Simulation summary

Task: estimate the r2SCAN+rVV10 result for a neutral F vacancy (V_F) (site 3 of 3) in CoCaF5 (C2/c, monoclinic) (simulation box of 28 atoms) (remark: not the ground state).
Answer: net magnetic moment of the simulation cell (spin only) 15 μB and maximum spin magnetic moment on a single atom 3.141 μB

Task: estimate the DFT-PBEsol result for a Se-on-Br substitution (Se_Br) (site 2 of 2) in AuFr5Br4 (Fmmm, orthorhombic) (substituted fraction x = 1/12) (remark: doubtful: it relaxed to a cell whose proportions differ from the given one's by over 8%).
Answer: net magnetic moment of the simulation cell (spin only) 1 μB and maximum spin magnetic moment on a single atom 0.792 μB

Q: What does DFT-PBEsol give for a neutral Ga vacancy (V_Ga) (site 1 of 5) in AlGa5P5As (P3m1, trigonal) (simulation box of 48 atoms) (remark: doubtful: the moment doesn't fit the electron count, so bands are partly filled on this k-mesh)?
A: The net magnetic moment of the simulation cell (spin only) is 0.556 μB and the maximum spin magnetic moment on a single atom is 0.144 μB.

Task: estimate the DFT-PBEsol result for a Ti-on-In substitution (Ti_In) (site 1 of 2) in In2Ag2SiSe6 (Cc, monoclinic) (substituted fraction x = 1/8) (remark: doubtful: the moment doesn't fit the electron count, so bands are partly filled on this k-mesh).
Answer: net magnetic moment of the simulation cell (spin only) 0.889 μB and maximum spin magnetic moment on a single atom 0.716 μB

Task: estimate the optPBE-vdW result for a Se-on-Cu substitution (Se_Cu) in stannite CdCu2SiTe4 (substituted fraction x = 1/8).
Answer: net magnetic moment of the simulation cell (spin only) 0.986 μB and maximum spin magnetic moment on a single atom 0.211 μB

Task: estimate the MS1 result for Re substituting for Sn in Ca2SnO4 (Pbam) (1 in 4).
Answer: net magnetic moment of the simulation cell (spin only) 3 μB and maximum spin magnetic moment on a single atom 2.416 μB

Task: estimate the TASK result for an Ir-on-Hf substitution (Ir_Hf) in tetragonal strontium hafnium oxide (I4/mcm, tetragonal) (substituted fraction x = 1/8).
Answer: net magnetic moment of the simulation cell (spin only) 1.002 μB and maximum spin magnetic moment on a single atom 0.702 μB

Task: estimate the r2SCAN+rVV10 result for a neutral O vacancy (V_O) in Bi3Ba4KO (I4/mcm, tetragonal) (simulation box of 36 atoms).
Answer: net magnetic moment of the simulation cell (spin only) 0.000 μB and maximum spin magnetic moment on a single atom 0.068 μB

Q: What does DFT-PBEsol give for a neutral Sb vacancy (V_Sb) in CrSbSe (P213, cubic) (simulation box of 24 atoms)?
A: The net magnetic moment of the simulation cell (spin only) is 25 μB and the maximum spin magnetic moment on a single atom is 3.177 μB.

Q: What does r2SCAN+D4 give for a neutral Cd vacancy (next to 3 S and 1 Te) in Cd4HgS3Te2 (Cm) (30-atom cell) (remark: doubtful: the moment doesn't fit the electron count, so bands are partly filled on this k-mesh)?
A: The net magnetic moment of the simulation cell (spin only) is 0.784 μB and the maximum spin magnetic moment on a single atom is 0.086 μB.

Q: What does r2SCAN+rVV10 give for a Mn-on-Ni substitution (Mn_Ni) in hexagonal perovskite barium nickel trioxide (substituted fraction x = 1/12)?
A: The net magnetic moment of the simulation cell (spin only) is 3 μB and the maximum spin magnetic moment on a single atom is 2.547 μB.

Task: estimate the DFT-r2SCAN result for a Zn-on-Ag substitution (Zn_Ag) in PtAg2F6 (R-3, rhombohedral) (substituted fraction x = 1/8).
Answer: net magnetic moment of the simulation cell (spin only) 1 μB and maximum spin magnetic moment on a single atom 0.225 μB

Q: What does MS0 give for a neutral Mg vacancy (V_Mg) in Zn2CdMgO4 (I-4, tetragonal) (simulation box of 32 atoms)?
A: The net magnetic moment of the simulation cell (spin only) is 2 μB and the maximum spin magnetic moment on a single atom is 0.407 μB.

Task: estimate the HSE06+D3(BJ) result for neutral F at an interstitial site (F_i) in Bi3SbSe3Te3 (Cm, monoclinic) (simulation box of 30 atoms) (remark: doubtful).
Answer: net magnetic moment of the simulation cell (spin only) 0.500 μB and maximum spin magnetic moment on a single atom 0.088 μB

Q: What does DFT-r2SCAN give for neutral antisite Zr on the Na sublattice (Zr_Na) in disodium hexafluorozirconate (P-31m, trigonal) (simulation box of 27 atoms)?
A: The net magnetic moment of the simulation cell (spin only) is 3 μB.

Q: What does DFT-r2SCAN give for a Bi-on-Te substitution (Bi_Te) in ordered PbSe0.75Te0.25 (P4/mmm, tetragonal) (substituted fraction x = 1/4) (remark: doubtful: the moment doesn't fit the electron count, so bands are partly filled on this k-mesh)?
A: The net magnetic moment of the simulation cell (spin only) is 0.556 μB and the maximum spin magnetic moment on a single atom is 0.121 μB.

Task: estimate the DFT-r2SCAN result for a W-on-Ge substitution (W_Ge) in magnesium metagermanate ilmenite (substituted fraction x = 1/8).
Answer: net magnetic moment of the simulation cell (spin only) 2 μB

Q: What does DFT (LDA) give for a neutral Te vacancy (V_Te) (site 3 of 7) in ordered WS0.25Te1.75 (P3m1, trigonal) (simulation box of 36 atoms)?
A: The net magnetic moment of the simulation cell (spin only) is 0.000 μB and the maximum spin magnetic moment on a single atom is 0.000 μB.

Q: What does DFT-PBEsol give for a neutral K vacancy (V_K) in AuKRbSb (Ama2, orthorhombic) (simulation box of 32 atoms) (remark: doubtful)?
A: The net magnetic moment of the simulation cell (spin only) is 0.246 μB and the maximum spin magnetic moment on a single atom is 0.033 μB.

Task: estimate the DFT-r2SCAN result for a Hg-on-Ga substitution (Hg_Ga) (next to 1 As and 3 P) in Ga3P2As (P63mc, hexagonal) (substituted fraction x = 1/24) (remark: doubtful: the moment doesn't fit the electron count, so bands are partly filled on this k-mesh).
Answer: net magnetic moment of the simulation cell (spin only) 0.556 μB and maximum spin magnetic moment on a single atom 0.075 μB

Task: estimate the DFT-r2SCAN result for a Mn-on-Zn substitution (Mn_Zn) in β-zinc molybdenum oxide (substituted fraction x = 1/4).
Answer: net magnetic moment of the simulation cell (spin only) 5 μB and maximum spin magnetic moment on a single atom 4.142 μB

Q: What does WC give for Sn substituting for V in scheelite-type LuVO4 (I41/a) (1 in 4) (remark: doubtful)?
A: The net magnetic moment of the simulation cell (spin only) is 0.000 μB and the maximum spin magnetic moment on a single atom is 0.000 μB.

Q: What does DFT (LDA) give for Fe substituting for V in VPd3 (Pm-3m) (1 in 8) (remark: doubtful)?
A: The net magnetic moment of the simulation cell (spin only) is 12.23 μB.

Task: estimate the optB86b-vdW result for a Sr-on-In substitution (Sr_In) in indium(III) antimonide-I (substituted fraction x = 1/16) (remark: doubtful).
Answer: net magnetic moment of the simulation cell (spin only) 0.498 μB and maximum spin magnetic moment on a single atom 0.023 μB